Computed values

crystal & system & theory & remark & middle-anion height above the mean metal plane at s = 4.61 Å [Å] \\
\hline
an α-In2Se3-type monolayer of AlInSeTe2 (Te-Al-Se-In-Te from the bottom) & the polar form is the one with its fourfold metal below, uniform polarization reversal at fixed lattice, starting with the fourfold metal below and sixfold above, s is the path length over all atoms & r2SCAN+rVV10 & not checked against measurements & -0.53 \\